We ran optB88-vdW//r²SCAN+rVV10 on the reaction Hf(NMe2)4 → C8H23HfN4* + H* (by C-H scission; Hf(NMe2)4 = tetrakis(dimethylamido)hafnium) at a full inhibitor layer of trimethoxy(propyl)silane (bound by Si(nPr)(OMe)3 → SiC6H15O3* + ½ H2; 1.9 per nm²), less one molecule per cell, on clean ruthenium (0001) surface (supercell area of 1.57 nm²) (remark: not checked against measurements) and found that its reaction energy before product desorption, relative to the separated reactants is -2.06 eV.
When the band of the bend of OH bonded to Si (the highest in wavenumber of 3 such; one mode per cell) at the reacting site before the step O-H* + SiH3(NiPr2) → O-SiH3* + HNiPr2 on amorphous SiO2 with a surface OH density of 4.1 nm⁻² (simulation cell of 1.5 nm²) is calculated with GGA-PBEsol (remark: such values missed their lab check in r2SCAN+rVV10; one small patch, and a learned potential made the glass), the harmonic vibrational frequency is 1118 cm⁻¹.
We ran r2SCAN meta-GGA on an H atom (neighbours In at 1.75 Å (which has 4 O), In at 2.45 Å (4 O); nearest O at 2.81 and 2.93 Å) at an O vacancy holding two H (charge 0; as two H on metals; the missing O was bonded to 2 In and 1 Zn; nearest metals In at 2.0 Å, In at 2.4 Å, Zn at 3.2 Å, Ga at 3.3 Å and Ga at 3.6 Å) in amorphous InGaZnO4 (remark: such values missed their lab check, which had only other elements; a learned potential made the glass) and found that its electric quadrupole coupling constant C_Q of the ²H nucleus is 0.055 MHz and its quadrupolar asymmetry parameter η_Q is 0.21.
When the aqueous equilibrium [NiF(H2O)5]⁺ ⇌ [NiF(OH)(H2O)4] + H⁺ is calculated with ωB97M-V/SMD//B3LYP-D4 with 12 explicit outer waters (remark: this method missed its lab check; the method's mean absolute error on like measurements is 1.6 log units), the acidity constant pK_a at 25 °C is 12.1 and the ΔG°_rxn(25 °C) is 69.2 kJ/mol.
When an O vacancy (charge +1; the missing O was bonded to 4 Ga; nearest metals Ga at 1.9 Å, Ga at 2.2 Å, Ga at 2.3 Å, Ga at 2.4 Å and Ga at 3.5 Å) in indium gallium oxide (amorphous, 1 In per 5 Ga) is calculated with r2SCAN meta-GGA (remark: not checked against measurements; a learned potential made the glass; it may ionize in a larger cell; this form is never the stable one in HSE06), the overall ESR hyperfine broadening from In, Ga and H nuclei (standard deviation σ) is 80.0 mT, the rms EPR linewidth ΔB_rms (whole pattern, In, Ga and H hyperfine structure, top-contributing nucleus left out) is 26.0 mT and the unpaired-spin participation ratio relative to the cell size (about 180 atoms) is 0.043.
When a Ni interstitial in hexagonal GaN (at the energy minimum of the migration path) is calculated with r2SCAN meta-GGA (remark: a rival form or path lies close; not checked against measurements), the relaxation volume in charge state +2 with the Fermi level at the valence band maximum is 10.5 Å3 and the relaxation volume in charge state +2 with the Fermi level at the conduction band minimum is 21.9 Å3.
We ran RPBE//rev-vdW-DF2 on CH3I adsorbed on Mo(111) (remark: the same calculation in rev-vdW-DF2 missed its lab check) and found that its ΔE_ads (negative for stable adsorption) is -0.43 eV and its formation energy taking CH4(g), HI(g) and H2(g) as reference states is 0.30 eV.
When an O atom (bonded to 1 In and 2 Ga; 3.21 Å from the defect) at an O vacancy (charge +2; the missing O was bonded to 2 In and 1 Ga; nearest metals In at 2.1 Å, In at 2.7 Å, Ga at 3.0 Å, Ga at 3.1 Å and Ga at 3.2 Å) in amorphous In-Ga oxide (In:Ga = 1:1) is calculated with r2SCAN meta-GGA (remark: such values missed their lab check; a learned potential made the glass; includes a lasting rearrangement of the glass), the C_Q(¹⁷O) is 4.82 MHz and the quadrupolar asymmetry parameter η_Q is 0.86.
When CaNi4B (P6/mmm) (after r2SCAN structural relaxation) is calculated with LAK + Boltzmann transport with a constant mean free path (remark: not checked against measurements), the transverse orbital magnetoresistance Δρ/ρ at Bλ = 100 T nm (averaged over three axes) is 1.9 %, the transverse orbital magnetoresistance Δρ/ρ at Bλ = 1000 T nm (averaged over three axes) is 48 %, the longitudinal orbital magnetoresistance Δρ/ρ at Bℓ = 100 T nm, averaged over three axes is 0.48 % and the longitudinal orbital magnetoresistance Δρ/ρ at Bℓ = 1000 T nm, averaged over three axes is 8.4 %.
We ran HSE06 hybrid DFT on the Al vacancy in α-Al2O3 (R-3c) (charge -2, spin 1/2, about C1 symmetry, nucleus: Al with 6 O at 1.84 to 1.99 Å, 1.99 Å from the atom with the most spin) and found that its ²⁷Al nuclear quadrupole coupling constant (NQCC) is 4.62 MHz, its electric field gradient asymmetry parameter is 0.57, its Voronoi spin population of the atom is -0.006 electrons, its s-projected spin magnetization within the atom's PAW sphere is -0.001 electrons, its l = 1 component of the spin population in the atom's PAW sphere is -0.003 electrons and its d-orbital spin population in the atom's PAW sphere is -0.002 electrons.
When the gas-phase reaction Ga(Me-amd)3 → Ga(Me-amd)2 + Me-amd (Me-amd: N,N'-dimethylacetamidinato) is calculated with r²SCAN-D4//PBE0-D3(BJ) (remark: not checked against measurements), the ΔH_diss(298 K) of the bond is 332.9 kJ/mol.
We ran HSE06-D3(BJ)//r²SCAN+rVV10 on the reaction C (second layer) + Ge (top layer) → C (top layer) + Ge (second layer) (direct exchange between the top two layers; the two bonded atoms swap places directly, with no adatom or vacancy to help) on clean Si(001)-2×1, with its top layer of Ge (2.36 nm² cell) (remark: not checked against measurements) and found that its reaction energy, E(products) − E(reactants) is 0.13 eV.
We ran rev-vdW-DF2 on pseudomorphic Nb/Fe(100) (remark: the same calculation in r2SCAN+rVV10 missed its lab check on wetting; the program warned about an electronic state) and found that its adsorption energy per atom of the first monolayer, free-atom reference (positive = exothermic) is 7.45 eV.
We ran DD-r²SCAN on Ti on Hf's site in monoclinic HfO2 (P21/c) (net spin 1 μB at charge +1 and 0 μB at charge 0) (remark: the carrier changes its orbital on the way; the host also self-traps holes; from an extrapolated curve; such barriers missed their lab check, and real ones can be far lower) and found that its classical barrier for hole capture at charge state 0 (configuration-coordinate diagram) is 0.05 eV and its non-radiative hole-capture barrier by Marcus theory, starting from charge state 0 is 0.05 eV.
When the decomposition of adsorbed Rh(cyclo[C(CH2)CHCHCHCH])(1,3-cyclohexadiene) to adsorbed Rh(1,3-cyclohexadiene) and adsorbed cyclo[C(CH2)CHCHCHCH] on the (111) surface of rhodium (chd: 1,3-cyclohexadiene) is calculated with rev-vdW-DF2 (remark: this method missed its lab check; no saddle, as the path falls straight to the products), the barrier along the proposed path, relative to the adsorbed reactant is 0.21 eV.
When the etch step HCl(g) → Cl (on 1 Si) + H (on 1 N) (HCl splitting its H-Cl bond, starting over Si and N) on bare β-Si3N4(10-10) (1.32 nm² cell) is calculated with r²SCAN+rVV10 (remark: charges from the smooth valence density), the Bader charge on the reacting N in the TS is -2.30 e, the Bader charge on the reacting Si in the TS is 2.99 e, the Bader charge on the reacting Cl in the TS is -0.38 e and the Bader charge on the reacting H in the TS is 0.39 e.